Computed values

Formula	Space group	Functional	Result	experimental value
Bi6O7Cl3F	Pnma	DFT (r2SCAN)	CBM effective mass 0.84 m_0	-
Nb4CTe5	C2/m	DFT (r2SCAN)	plasma energy 2.27 eV; root-mean-square Fermi velocity 3.91 ×10⁵ m/s; product of electrical resistivity ρ and carrier mean free path λ 40.7 ×10⁻¹⁶ Ω m²; minimum plasma frequency 1.75 eV; ωp,max 2.83 eV; ρλ product along the best axis 29.8 ×10⁻¹⁶ Ω m²	-
P4S6	P21/m	r²SCAN+rVV10	splitting of the top two valence bands 0.00 eV	-
La₂MgGe₂	P4/mbm, #127	DFT (r2SCAN)	4p orbital population per Ge atom (occupied states) 3.1; normalized first moment of the occupied Ge 4p projected density of states about EF -2.09 eV	-
Mo₈Ga₄₀C	R3̄, #148	DFT (r2SCAN)	DOS at EF 0.37 per eV per atom	-
FeIr4	I4/m	DFT (r2SCAN)	modulus of rigidity 177 GPa; modulus of elasticity 449 GPa; Poisson ratio (ν) 0.27; D_calc 19.8 g cm⁻³; bulk modulus B 320 GPa; universal anisotropy index (5G_V/GR + KV/KR − 6) 0.44	-
Cs₃ReCl₂F₆	C2/m, #12	DFT (r2SCAN)	heat of formation -2.50 eV atom⁻¹	-
CuMgPt₂O₆	Cmmm, #65	DFT (r2SCAN)	calculated Eg (direct) 0.98 eV; bandgap calculated with spin–orbit coupling (SOC) 0.90 eV	-
K₃IBrCl	P2₁/m, #11	r²SCAN+rVV10 shifted to the HSE06 gap	lowest photon energy with direct absorption coefficient α_dir ≥ 1 μm⁻¹ 5.37 eV; calculated absorption threshold measured from the band-gap energy 0.23 eV; lowest photon energy with direct absorption coefficient α_dir ≥ 10 μm⁻¹ 6.19 eV; linear absorption coefficient (direct transitions, 589 nm) 0.00 per μm; ideal solar conversion efficiency of a 0.5 micron thick PV cell without phonon-assisted absorption 0.0 %	-
Tl₃Bi₃PuS₈	R3̄m, #166	r²SCAN+rVV10	mean Bader basin volume V_Bader of Tl 30.4 Å^3; mean Bader basin volume V_Bader of Bi 22.1 Å^3; mean Bader basin volume V_Bader of Pu 18.9 Å^3; mean Bader basin volume V_Bader of S 29.5 Å^3	-
LaY(PO₄)₂	P3̄m1, #164	r²SCAN shifted to the HSE06 gap	long-wavelength refractive index 1.68; high-frequency dielectric constant ε∞ 2.82; real refractive index (589 nm) 1.70; birefringence Δn at long wavelengths 0.042; double refraction for 589 nm light 0.042; νd 59	-
FeReBr7	Pc	r²SCAN+U+rVV10	net magnetization 0.087 T	-
vanadium dioxide fluoride (VO₂F)	P3₁, #144	DFT (r2SCAN)	CBM effective mass 4.90 m_0	-
Sc₄SbP₂	Cmcm, #63	DFT (r2SCAN)	plasma energy 2.21 eV; root-mean-square Fermi velocity 2.50 ×10⁵ m/s; product of electrical resistivity ρ and carrier mean free path λ 27.2 ×10⁻¹⁶ Ω m²; minimum plasma frequency 1.26 eV; ωp,max 2.66 eV; ρλ product along the best axis 18.8 ×10⁻¹⁶ Ω m²	-
Hg2SnS2Br2	P21/c	r²SCAN+rVV10	incompressibility 24 GPa	-
Na₃H₅Se₄O₁₆	P1̄, #2	DFT (r2SCAN)	calculated electronic band gap 4.55 eV	-
Sc₂RuIn	P4/mmm, #123	DFT (r2SCAN)	mean imaginary part of the interband dielectric function from 800 to 2500 nm 23	-
C₇H₆ClFN₂S	P1̄, #2	hybrid DFT (HSE06)	calculated electronic band gap 4.27 eV	-
Cs3KCd2Pb2	Pm	DFT (r2SCAN)	calculated Eg (direct) 0.52 eV; bandgap calculated with spin–orbit coupling (SOC) 0.36 eV	-
NaLiPtF₆	P3̄1c, #163	DFT (r2SCAN)	Li NQCC (absolute value) 0.036 MHz; highest Li NQR frequency 0.018 MHz; principal EFG component Vzz at the F site 21.8 ×10²¹ V/m²; η of the EFG at F 0.13	-
ZrPd₁₂Bi₃	P4/mmm, #123	DFT (r2SCAN)	imaginary part of the interband dielectric function at 0.5 eV 54; imaginary part of the interband dielectric function at 0.75 eV 46; imaginary part of the interband dielectric function at 1 eV 32; imaginary part of the interband dielectric function at 1.25 eV 33; imaginary part of the interband dielectric function at 1.5 eV 27; imaginary part of the interband dielectric function at 2 eV 33	-
Ga₃Sn(BO₃)₄	R32, #155	DFT (r2SCAN)	energy above the ground-state hull 75 meV atom⁻¹; cohesive energy Ec 5.75 eV atom⁻¹; D_calc 4.88 g cm⁻³; formation energy with SOC -2.213 eV atom⁻¹	-
HfPtZn	P6̄2m, #189	DFT (r2SCAN)	heat of formation -0.88 eV atom⁻¹	-
Sc6NiBi2	P-62m	DFT (r2SCAN)	net magnetic moment μ 0.47 μB/atom	-
Tl₃Mg₂USe₆	C2/m, #12	r²SCAN+rVV10	net magnetic moment μ 0.00 μB/atom	-
ScGa₂Br₅	C2/c, #15	r²SCAN+rVV10	calculated electronic band gap 2.27 eV	-
RuRh5Al6	Immm	DFT (r2SCAN)	principal EFG component Vzz at the Ru site -1.49 ×10²¹ V/m²; η of the EFG at Ru 0.46; Ru NQCC (absolute value) 16.6 MHz; highest Ru NQR frequency 4.79 MHz	-
Rb₃BAsP	Cc, #9	r²SCAN+rVV10	energy above the ground-state hull 0.0 meV atom⁻¹; cohesive energy Ec 3.09 eV atom⁻¹; D_calc 3.14 g cm⁻³	-
4H-lead diiodide	P6₃mc, #186	r²SCAN shifted to the HSE06 gap with spin–orbit coupling	ordinary index no at 589 nm (E ⊥ c) 3.07; refractive index nc at 589 nm 2.81	PbI2 (P-3m1): refractive index 2.8 (at 589 nm, in the basal plane), refractive index 2.13 (at 589 nm, along c)
Ca4Bi6O13	Amm2	DFT (r2SCAN)	splitting of the top two valence bands 0.24 eV	-
CsRbZrF₆	P3̄1c, #163	DFT (r2SCAN)	CBM effective mass 0.72 m_0	-
Mg₃Rh₂Ga₉	Immm, #71	DFT (r2SCAN)	volume-specific absorption cross-section σ_abs/V of a small sphere in H₂O (400–700 nm) 11 μm²/μm³; volume-specific absorption cross-section σ_abs/V of a small sphere in H₂O (700–1350 nm) 4.1 μm²/μm³	-